First-principles data

Within HSE06, AlBr3 (space group C2/m) is found to have a calculated band-gap energy of 4.8 eV.